DFT results

With PBE, we obtain for a (110)-oriented surface of platinum digermanide (PtGe2) in Pnnm a surface energy per unit area of 0.78 J/m2.

With the study of a defect (r2SCAN+rVV10, against HSE06's band edges, with one trapped carrier's self-interaction removed), we obtain for P on S's site in Be2Ga2S5 in P-4 an energy of formation of the defect with the Fermi energy at the gap centre, in the growth limit that favours it of -0.09 eV.

Calculations on BaIn2SiSe6 in I422 with r2SCAN+rVV10 yield a ρ of 4.70 g cm⁻³, an energy relative to competing phases of 57 meV atom⁻¹ and a cohesive energy of the solid of 3.83 eV/atom.

With r²SCAN, we obtain for RhAl3 in P63/mmc a theoretical electronic band gap of 0.00 eV.

Calculations on ZnTe grown in a hydrogen ambient (10^−1 bar, 250 °C, anion share 0.23) with As at a doping level of 10^18.2 cm⁻³ and given a post-growth anneal at 250 °C with our DFT code (r2SCAN) (remark: an upper limit) yield a log10 of the compensating charge concentration in cm⁻³ of 12.

With r²SCAN, we obtain for Y2NiPt in Fm-3m a ΔE_f of -0.80 eV/atom.

With BEEF-vdW, we obtain for LiBa2P in P63/mmc a site magnetic moment (max.) of 0.06 Bohr magnetons, a magnetisation μ_0M of 0.04 T and an absolute value of the spin polarization at E_F of 40 %.

Calculations on B1 yttrium monosulfide with r²SCAN yield a theoretical electronic band gap of 0.00 eV. In experiments on it, the band gap is 0 eV (a metal, no gap).

Calculations on BaNiN in Pnma with r²SCAN yield a ρ of 5.72 g cm⁻³, an energy relative to competing phases of -20 meV atom⁻¹, a cohesive energy of the solid of 4.39 eV/atom and a N(E_F) of 0.10 per eV per atom.

With r2SCAN+rVV10, we obtain for Pt5GaP in P4/mmm a mean atomic volume of 14.9 A^3/atom.

Calculations on CsRb3Zn2O3(O2) in Cm with r²SCAN yield a theoretical electronic band gap of 2.52 eV.

With HSE06, we obtain for sodium peroxide (Na2O2) in P6_3/mmc a theoretical lowest direct bandgap of 3.89 eV.

Calculations on SrZrO3 in Pnma with r²SCAN yield a total magnetic moment per atom of 0.00 μB/atom.

Calculations on CsIr2Sb2 in I4/mmm with r²SCAN yield a mean atomic volume of 28.1 A^3/atom.

Calculations on lithium indium oxide (LiInO2) in Pna2_1 with r2SCAN+rVV10 yield an average electron effective mass of 0.36 m0.

With r²SCAN, we obtain for TiNbPt8 in P4/m a ΔE_f of -0.60 eV/atom.

With r2SCAN, against HSE06's band edges, we obtain for Mg on Y's site in Y2HgO4 in P-3m1 an energy of the defect's acceptor level (E_VBM = 0) of 1.21 eV and a deepest defect energy level (above the VBM or below the CBM, whichever is closer) of 1.21 eV.

Calculations on Mg-doped GaP (2×10¹⁶ cm⁻³) under +0.3% strain with VASP (r2SCAN) yield a binding energy of 47.8 meV, an RMS radius of 2.41 nm and a carrier freezeout temperature (T_fo) of 126 K.

Calculations on CaLa3AlSi5 in Amm2 with r²SCAN yield a ΔE_f of -0.71 eV/atom.

Calculations on potassium pentafluorodistannate(II) (KSn2F5) in P3 with r²SCAN yield a bulk modulus of 19 GPa.

With r²SCAN, we obtain for NaYIn2Br6 in P2_1/c a ΔE_f of -1.53 eV/atom.

Calculations on a (010)-oriented surface of KNiIn4 in Cmcm (different cut, spin-unpolarized) with r²SCAN yield a surface energy per unit area of 0.57 J/m2.

Calculations on Tl2ZnO2Cl4 in C2/m with HSE06 yield a theoretical electronic band gap of 2.65 eV.

With r2SCAN+rVV10, we obtain for ThNi2Ge2 in I4/mmm a ρ of 9.90 g cm⁻³, an energy relative to competing phases of 23 meV atom⁻¹, a cohesive energy of the solid of 5.59 eV/atom and a N(E_F) of 0.49 per eV per atom.

Calculations on a (11-1)-oriented surface of RuAsTe in P2_1/c with r2SCAN+rVV10 yield a surface energy per unit area of 1.45 J/m2.

Calculations on the (210) surface of KPd3H in Pm-3m with r2SCAN+rVV10 yield a surface energy per unit area of 0.78 J/m2.

With VASP (PBEsol with hybrid band edges), we obtain for the 4H polytype of SiC containing 10^20.28 Al dopant atoms/cm³ after growth at 1700 °C with anion share 1 a base-10 logarithm of the hole concentration per cm³ of 17.64, a thermal ionisation energy of the acceptor of 0.354 eV, a log10 of the compensating charge concentration in cm⁻³ of 18.52 and a supersaturation expressed as a chemical potential difference of 0.400 eV.

Calculations on the (0001) surface of KNa3Th2P4 in P-3m1 with r2SCAN+rVV10 yield an ionisation energy of 2.39 eV.

Calculations on DyIrGe2 in Immm with r²SCAN (remark: 4f moments left out) yield a total magnetic moment per atom of 0.00 μB/atom.

With r²SCAN, we obtain for BiIrWO6 in P312 a ρ of 9.56 g cm⁻³ and a cohesive energy of the solid of 5.36 eV/atom.

Calculations on the (02-21) surface of La2LuScO6 in R3 with r²SCAN yield a surface energy per unit area of 1.32 J/m2.

Calculations on a (001)-oriented surface of NaHf3Pd5 in I4mm with r2SCAN+rVV10 yield a surface energy per unit area of 0.68 J/m2.